At the PET-OMat-S (machine-learned potential) level, Mn<sub>2</sub>Ir<sub>2</sub>SnSi (Pmn2<sub>1</sub>) ((001) in-plane biaxial strain of +1%) shows a cell volume per atom of 15.6 Å³/atom.